[PET-MAD-S 1.6 (machine-learned potential)] tetragonal CdNa₂SbH [P4/mmm]: heat of formation = -0.29 eV atom⁻¹
[r2SCAN+rVV10] Na2TiCrSe4 [P2/m]: spin polarization near the Fermi level = 99.98 %, largest local spin magnetic moment μ_spin = 3.175 Bohr magnetons
[r2SCAN meta-GGA] rhombohedral ordered In₀.₂₅Al₀.₇₅P₀.₅As₀.₅ [R3m], -1% biaxial strain in the (0001) plane: calculated band gap = 1.55 eV
[PET-OMat-S (machine-learned potential)] orthorhombic Nb₂WTaP₄ [Fmm2]: lowest optical-branch frequency at the BZ center (negative for an imaginary mode) = 123.4 1/cm
[r2SCAN meta-GGA] monoclinic ordered Ba₁.₅Sr₀.₅GeS₄ [Pm]: directional harmonic mean hole mass ⟨1/mh*⟩⁻¹ = 0.704 m₀
[PET-OMAD-S (machine-learned potential)] rhombohedral ordered Sn₀.₅Ge₀.₂₅Si₀.₂₅ [R3m]: bulk modulus B0 = 54 GPa
[r2SCAN meta-GGA] cubic RhTiAs [F4̄3m]: calculated band gap = 1.04 eV
[WC] Mg2AlNbO6 [Fm-3m]: heat of formation = -2.48 eV atom⁻¹